Simulation summary

## Ca₂PtO₄ (Cmmm, No. 65), (201) surface plane
DFT-r2SCAN results
surface formation energy: 0.9 J/m2

## CuZn₂AlTe₄ (I4̄2m, No. 121)
Boltzmann equation in r2SCAN results
fraction of the phonon thermal conductivity carried by interband tunneling at 300 K (r2SCAN BTE): 0.90 %
κ_L,max/κ_L,min at 300 K (r2SCAN, BTE): 1.01
300 K lattice thermal conductivity (LTC) in the lowest-κ direction from r2SCAN Boltzmann transport calculations: 11.20 W/(m·K)
⟨Γ/ω⟩ (phonon BTE, r2SCAN, 300 K): 1.03 %
direction-averaged lattice contribution to the thermal conductivity at 300 K from Boltzmann transport theory at the r2SCAN level: 11.28 W/(m·K)
average lattice thermal conductivity at 300 K for a grain size of 20 nm (r2SCAN): 2.16 W/(m·K)

## Ag3SbSe4 (I-42m)
r2SCAN+rVV10 results
visible light transmittance of a film 10 nm thick: 64 %
−Re(ε)/Im(ε) at a wavelength of 633 nm: 0.00
reflectivity R(λ = 633 nm): 22 %
633 nm reflectivity contrast between light polarizations: 0 points
red-green coordinate a* minus yellow-blue coordinate b*: 7.0

## YInSn2 (Cmmm), (111) surface
DFT-r2SCAN results
surface formation energy: 0.8 J/m2